Simulation summary

Formula; Symmetry; Case; Functional; Theoretical minimum direct band gap [eV]
orthorhombic AlGaAsSb; Pmm2, No. 25; -; r2SCAN50; 3.065
hexagonal NaBrF2; P6_3/mmc, No. 194; [0001] axis strained uniaxially by -1%; r2SCAN; 2.029